Calculated properties

Q: What does r²SCAN+rVV10 give for a sheet of KOsOBr4?
A: The workfunction is 6.6 eV.

Q: What does GGA-PBEsol give for the Au3Sb2(11-20) surface (R-3m) (film thickness 7.9 Å)?
A: The workfunction is 4.8 eV.

Task: estimate the r²SCAN result for a 2D form of Hf2PSe2 (R-3m) (3 layers thick) (remark: doubtful).
Answer: workfunction 5.2 eV

Task: estimate the DFT-LDA result for the Zn6Au8Pd(0001) surface (R-3) (film thickness 10.6 Å).
Answer: workfunction 5.1 eV